First-principles data

[r²SCAN+rVV10] Gd:Hf₀.₅Zr₀.₅O₂ in the antipolar Pbca phase, 6.25 cation% Gd, with compensating V_O on 1.56% of O sites, on a (111) polar-phase template at -2% epitaxial strain, in its own energetically favored orientation, one Hf₁₅Zr₁₅Gd₂O₆₃ quasirandom configuration: mean Bader charge of Gd = 2.18 e, mean Bader charge of Hf = 2.72 e, mean Bader charge of Zr = 2.68 e, mean Bader charge of O = -1.36 e
[r²SCAN+rVV10] charge-compensated Gd-doped tetragonal ZrO₂ (P42/nmc) with Gd on 6.25% of cation sites and vacancies on 1.56% of O sites, on a (111) polar-phase template at +2% epitaxial strain, in its own energetically favored orientation, one Zr₃₀Gd₂O₆₃ quasirandom configuration (remark: the tetragonal cell is distorted, and is tetragonal only on average): mean Bader charge of Gd = 2.22 e, mean Bader charge of Zr = 2.69 e, mean Bader charge of O = -1.35 e
[r²SCAN+rVV10] polar orthorhombic (Pca21) HfO₂ with Gd on 6.25% of the cation sites and compensating vacancies on 1.56% of the O sites, (111) thin film under -2% biaxial strain, one quasirandom Hf₃₀Gd₂O₆₃ supercell: mean Bader charge of Gd = 2.19 e, mean Bader charge of Hf = 2.72 e, mean Bader charge of O = -1.37 e
[r²SCAN+rVV10] Gd-Ta co-doped Pbcn Hf₀.₅Zr₀.₅O₂ (6.25 cat.% Gd, 6.25 cat.% Ta), fully relaxed, single Hf₁₄Zr₁₄Gd₂Ta₂O₆₄ SQS: mean Bader charge of Gd = 2.23 e, mean Bader charge of Hf = 2.73 e, mean Bader charge of Zr = 2.70 e, mean Bader charge of Ta = 3.05 e, mean Bader charge of O = -1.35 e